Computed values

HSE06 on r2SCAN geometries run on amorphous Ga-Zn oxide (Ga:Zn = 1:2), H atom (of a hydroxyl; nearest O at 0.969 and 2.35 Å; its O has Zn at 1.94 Å (which has 4 O), Zn at 2.05 Å (4 O), Zn at 2.25 Å (3 O)) at interstitial H (charge -1; as a hydroxyl; nearest metals Zn at 2.3 Å, Zn at 2.4 Å, Zn at 2.4 Å, Zn at 2.7 Å and Ga at 2.9 Å) (remark: such values missed their lab check, which had only other elements; a learned potential made the glass; it may ionize in a larger cell; metals trap two of the electrons, and in HSE06 such forms are almost never as stable as charge +1; includes a lasting rearrangement of the glass) finished: ²H quadrupole coupling constant C_Q = 0.293 MHz, electric field gradient asymmetry parameter = 0.06
HSE06 on r2SCAN geometries run on non-crystalline Ga-Zn oxide of metal composition Ga:Zn = 1:5, H atom (of a hydroxyl; nearest O at 0.993 and 1.83 Å; its O has Ga at 1.93 Å (which has 4 O), Zn at 2.13 Å (4 O), Zn at 2.19 Å (4 O)) at interstitial H (charge +1; as a hydroxyl; nearest metals Zn at 2.4 Å, Ga at 2.5 Å, Zn at 2.6 Å, Ga at 2.6 Å and Zn at 2.8 Å) (remark: such values missed their lab check, which had only other elements; a learned potential made the glass) finished: ²H quadrupole coupling constant C_Q = 0.216 MHz, electric field gradient asymmetry parameter = 0.03
r2SCAN meta-GGA run on non-crystalline In-Zn oxide of metal composition In:Zn = 1:1, H atom (of a hydroxyl; nearest O at 1.020 and 1.58 Å; its O has In at 2.20 Å (which has 6 O), In at 2.22 Å (6 O), In at 2.37 Å (6 O)) at interstitial H (charge -1; as a hydroxyl; nearest metals In at 2.5 Å, In at 2.5 Å, In at 2.7 Å, Zn at 2.8 Å and In at 2.9 Å) (remark: such values missed their lab check, which had only other elements; a learned potential made the glass; it may ionize in a larger cell; metals trap two of the electrons, and in HSE06 such forms are almost never as stable as charge +1) finished: ²H quadrupole coupling constant C_Q = 0.152 MHz, electric field gradient asymmetry parameter = 0.01
LAK on r2SCAN geometries run on a-In–Ga–Zn–O with cation ratio In:Ga:Zn = 5:1:6, H atom (of a hydroxyl; nearest O at 1.020 and 1.52 Å; its O has Zn at 2.05 Å (which has 4 O), In at 2.18 Å (6 O), In at 2.22 Å (5 O)) at interstitial H (charge +1; as a hydroxyl; nearest metals Zn at 2.2 Å, In at 2.5 Å, Zn at 2.5 Å, In at 2.5 Å and In at 2.6 Å) (remark: such values missed their lab check, which had only other elements; a learned potential made the glass) finished: ²H quadrupole coupling constant C_Q = 0.136 MHz, electric field gradient asymmetry parameter = 0.08
HSE06 on r2SCAN geometries run on non-crystalline In-Ga oxide of metal composition In:Ga = 1:1, H atom (neighbours In at 1.81 Å (which has 5 O); nearest O at 2.48 and 2.50 Å) at an O vacancy holding one H (charge -1; as H on metal; the missing O was bonded to 2 In and 1 Ga; nearest metals Ga at 1.5 Å, In at 1.8 Å, In at 2.3 Å, Ga at 3.0 Å and Ga at 3.3 Å) (remark: such values missed their lab check, which had only other elements; a learned potential made the glass; it may ionize in a larger cell; metals trap two of the electrons, and in HSE06 such forms are almost never as stable as charge +1) finished: ²H quadrupole coupling constant C_Q = 0.044 MHz, electric field gradient asymmetry parameter = 0.34
HSE06 on r2SCAN geometries run on amorphous In-Ga-Zn oxide (In:Ga:Zn = 2:1:2), H atom (of a hydroxyl; nearest O at 0.981 and 2.99 Å; its O has In at 2.16 Å (which has 5 O), In at 2.22 Å (5 O), Zn at 2.33 Å (5 O); H at 1.68 Å) at two interstitial H from a split H2 (charge 0; as one H on metal and a hydroxyl; the metals nearest to either H are Zn at 1.6 Å, In at 2.7 Å, In at 2.8 Å, Zn at 2.8 Å and In at 3.1 Å) (remark: such values missed their lab check, which had only other elements; a learned potential made the glass) finished: ²H quadrupole coupling constant C_Q = 0.257 MHz, electric field gradient asymmetry parameter = 0.04
HSE06 on r2SCAN geometries run on amorphous In-Ga-Zn oxide (In:Ga:Zn = 2:3:1), H atom (of a hydroxyl; nearest O at 1.043 and 1.41 Å; its O has Ga at 1.83 Å (which has 4 O), In at 2.15 Å (6 O)) at interstitial H (charge -1; as a hydroxyl; nearest metals Ga at 2.4 Å, Ga at 2.5 Å, In at 2.6 Å, Ga at 2.8 Å and In at 3.2 Å) (remark: such values missed their lab check, which had only other elements; a learned potential made the glass; the structure isn't a minimum in HSE06; metals trap two of the electrons, and in HSE06 such forms are almost never as stable as charge +1) finished: ²H quadrupole coupling constant C_Q = 0.114 MHz, electric field gradient asymmetry parameter = 0.25
HSE06 on r2SCAN geometries run on amorphous InGaZnO₄ (a-InGaZnO₄), H atom (neighbours Ga at 1.54 Å (which has 3 O); nearest O at 2.39 and 2.78 Å) at an O vacancy with one H 2.3 Å away (charge -1; as H on metal; the missing O was bonded to 1 In and 2 Ga; the metals nearest to the vacant site are Ga at 1.5 Å, Zn at 1.6 Å, Zn at 2.3 Å, Ga at 2.5 Å and Ga at 3.0 Å) (remark: such values missed their lab check, which had only other elements; a learned potential made the glass; metals trap two of the electrons, and in HSE06 such forms are almost never as stable as charge +1) finished: ²H quadrupole coupling constant C_Q = 0.077 MHz, electric field gradient asymmetry parameter = 0.09
LAK on r2SCAN geometries run on non-crystalline In-Ga oxide of metal composition In:Ga = 1:5, H atom (neighbours Ga at 1.62 Å (which has 3 O), In at 2.19 Å (5 O); nearest O at 2.57 and 2.75 Å) at an O vacancy holding one H (charge +1; as H on metal; the missing O was bonded to 1 In and 2 Ga; nearest metals Ga at 1.9 Å, Ga at 2.1 Å, In at 2.2 Å, Ga at 3.6 Å and Ga at 3.6 Å) (remark: such values missed their lab check, which had only other elements; a learned potential made the glass) finished: ²H quadrupole coupling constant C_Q = 0.069 MHz, electric field gradient asymmetry parameter = 0.24
LAK on r2SCAN geometries run on amorphous In-Zn oxide (In:Zn = 2:1), H atom (of a hydroxyl; nearest O at 0.990 and 1.79 Å; its O has Zn at 1.98 Å (which has 4 O), Zn at 2.22 Å (5 O), In at 2.28 Å (6 O)) at interstitial H (charge -1; as a hydroxyl; nearest metals Zn at 2.1 Å, Zn at 2.4 Å, In at 2.7 Å, In at 2.8 Å and In at 2.9 Å) (remark: such values missed their lab check, which had only other elements; a learned potential made the glass; it may ionize in a larger cell; metals trap two of the electrons, and in HSE06 such forms are almost never as stable as charge +1) finished: ²H quadrupole coupling constant C_Q = 0.225 MHz, electric field gradient asymmetry parameter = 0.08
HSE06 on r2SCAN geometries run on a-In–Ga–Zn–O with cation ratio In:Ga:Zn = 1:4:1, H atom (neighbours In at 1.90 Å (which has 4 O), In at 2.10 Å (5 O); nearest O at 2.48 and 2.63 Å) at interstitial H (charge -1; as H on metal; nearest metals In at 1.9 Å, In at 2.1 Å, Ga at 2.8 Å, In at 3.0 Å and Ga at 3.0 Å) (remark: such values missed their lab check, which had only other elements; a learned potential made the glass; usually not the lowest form at this charge) finished: ²H quadrupole coupling constant C_Q = 0.032 MHz, electric field gradient asymmetry parameter = 0.82
r2SCAN meta-GGA run on a-In–Ga–Zn–O with cation ratio In:Ga:Zn = 1:2:1, H atom (of a hydroxyl; nearest O at 0.969 and 2.73 Å; its O has Ga at 1.88 Å (which has 4 O), Zn at 2.07 Å (4 O)) at interstitial H (charge -1; as a hydroxyl; nearest metals Ga at 2.4 Å, Zn at 2.6 Å, In at 3.0 Å, Ga at 3.1 Å and Ga at 3.5 Å) (remark: such values missed their lab check, which had only other elements; a learned potential made the glass; it may ionize in a larger cell; metals trap two of the electrons, and in HSE06 such forms are almost never as stable as charge +1) finished: ²H quadrupole coupling constant C_Q = 0.295 MHz, electric field gradient asymmetry parameter = 0.07
r2SCAN meta-GGA run on non-crystalline In-Ga oxide of metal composition In:Ga = 2:1, H atom (neighbours Ga at 1.64 Å (which has 4 O), In at 2.26 Å (5 O); nearest O at 2.53 and 2.75 Å) at an O vacancy holding one H (charge +1; as H on metal; the missing O was bonded to 2 In and 2 Ga; nearest metals Ga at 1.8 Å, In at 2.2 Å, Ga at 2.3 Å, In at 2.4 Å and Ga at 3.4 Å) (remark: such values missed their lab check, which had only other elements; a learned potential made the glass; the structure isn't a minimum in HSE06) finished: ²H quadrupole coupling constant C_Q = 0.064 MHz, electric field gradient asymmetry parameter = 0.10
LAK on r2SCAN geometries run on non-crystalline In-Zn oxide of metal composition In:Zn = 1:3, H atom (of a hydroxyl; nearest O at 1.033 and 1.47 Å; its O has Zn at 1.99 Å (which has 4 O), Zn at 1.99 Å (4 O), Zn at 1.99 Å (4 O)) at interstitial H (charge +1; as a hydroxyl; nearest metals Zn at 2.4 Å, Zn at 2.4 Å, Zn at 2.5 Å, Zn at 2.5 Å and In at 3.0 Å) (remark: such values missed their lab check, which had only other elements; a learned potential made the glass; includes a lasting rearrangement of the glass) finished: ²H quadrupole coupling constant C_Q = 0.122 MHz, electric field gradient asymmetry parameter = 0.13
r2SCAN meta-GGA run on amorphous In-Ga-Zn oxide (In:Ga:Zn = 1:1:2), H atom (neighbours Zn at 1.66 Å (which has 3 O), Zn at 1.78 Å (3 O); nearest O at 2.54 and 2.60 Å) at an O vacancy holding one H (charge -1; as H on metal; the missing O was bonded to 2 Ga and 1 Zn; nearest metals Ga at 1.5 Å, Ga at 1.7 Å, Zn at 2.1 Å, Zn at 3.2 Å and Zn at 3.4 Å) (remark: such values missed their lab check, which had only other elements; a learned potential made the glass; metals trap two of the electrons, and in HSE06 such forms are almost never as stable as charge +1; the sign means little, as η is near 1) finished: ²H quadrupole coupling constant C_Q = 0.037 MHz, electric field gradient asymmetry parameter = 0.91
r2SCAN meta-GGA run on amorphous In-Zn oxide (In:Zn = 5:1), H atom (of a hydroxyl; nearest O at 0.993 and 1.79 Å; its O has In at 2.12 Å (which has 5 O), In at 2.21 Å (6 O)) at interstitial H (charge +1; as a hydroxyl; nearest metals In at 2.6 Å, In at 2.7 Å, In at 2.8 Å, In at 2.9 Å and In at 3.1 Å) (remark: such values missed their lab check, which had only other elements; a learned potential made the glass) finished: ²H quadrupole coupling constant C_Q = 0.214 MHz, electric field gradient asymmetry parameter = 0.07